HSE06 gives Cu4As in I4/m (+2.4% uniaxial strain along [110]) a calculated energy band gap of 0.00 eV.
DD-RSH-CAM predicts that Ga3Al3P5As in P3m1 has a calculated energy band gap of 2.15 eV.
HSEsol gives K₄IClBr₂ in #82 (+2.25% biaxial (001) strain at constant perpendicular cell length) a calculated smallest direct gap of 4.910 eV.
LC-ωPBE gives ZnCd3SSe2Te in Amm2 (remark: doubtful: it includes the strain energy of another functional's geometry) a ΔH_mix relative to Cd₄SSe₂Te (Amm2) and Zn₄SSe₂Te (Amm2) of 48.14 meV atom⁻¹.
r2SCAN gives HfSn₂O₆ in #162 (uniaxially strained by +1.2% along [0001]) a lowest zone-centre optic mode frequency (negative when imaginary) of 106.0 cm^-1, a relative permittivity εr (electronic contribution, averaged over directions) of 4.205, a static refractive index n(0) averaged over directions of 2.051 and a Δn (ne − no) of -0.056.
PBEsol predicts that Ta₂WB₄ in #71 has a calculated energy band gap of 0.00 eV.
PET-OMAD-S (machine-learned potential) gives Ba2CuO3 in Immm a volume per atom of 16.7 Å3/atom.
r²SCAN+SOC predicts that Mg₂Y₃Sn in #164 has a density of states within about 0.2 eV of the Fermi energy of 0.604 states/eV per atom.
r2SCAN gives La₁₀MgCd in #139 a volume per atom of 35.0 Å3/atom.
LDA gives ZnGa₂Se₂Te₂ in #1 an E_f of -0.48 eV per atom.
MACE-MPA-0+D3(BJ) (machine-learned potential) gives CF₅NS₂ in #2 (pressurized to 1 GPa) a lowest zone-centre optic mode frequency (negative when imaginary) of 57.07 cm^-1.
PBEsol gives NiWF₆ in #148 (remark: doubtful) a volume per atom of 12.9 Å3/atom.
B1WC predicts that pyroxene-type BiGaO₃ (under biaxial strain of +1.5% in the (010) plane) has a calculated energy band gap of 3.01 eV.
MACE-MPA-0 (machine-learned potential) predicts that NiPt₃ in #47 (keeping the NiCu₃ lattice) has a lowest zone-centre optic mode frequency (negative when imaginary) of 124.7 cm^-1.
HISS predicts that Cu₄ZrS₄ in #121 (under biaxial strain of +0.8% in the (110) plane) has a calculated smallest direct gap of 3.351 eV.
PBEsol predicts that hcp elemental rhodium in #194 (pressurized to 12 GPa) has a bulk resistivity at room temperature of 6.7 μΩ-cm. In the lab, Rh (phase not stated) at ambient pressure shows a resistivity of 4.3 μΩ cm (293 K, soft).
r2SCAN predicts that In₂Ga₃P₄Sb in #160 (+1.6% biaxial (0001) strain at constant perpendicular cell length) has a lowest zone-centre optic mode frequency (negative when imaginary) of 40.17 cm^-1.
r2SCAN gives SnGe₃ in #166 an E_f of 0.05 eV per atom.
LAK gives B₂NP in #122 an E_f of -0.43 eV per atom.
Stillinger-Weber (force field) gives HgZn₅S₃Se₃ in #156 (remark: without LO-TO splitting) a highest phonon wavenumber at q = 0 (without LO–TO splitting) of 439 cm^-1.
PBEsol gives MgZnCdGe3As6 in P1 a volume per atom of 24.0 Å3/atom.
HSE06 predicts that W₃Te₄ in #176 has a volume per atom of 23.8 Å3/atom.
HSE06 predicts that HfZr₄ in #71 (under biaxial strain of -2% in the (010) plane) has a lowest zone-centre optic mode frequency (negative when imaginary) of 52.92 cm^-1.
HSE06 gives RhAu₃ in #221 a calculated energy band gap of 0.00 eV.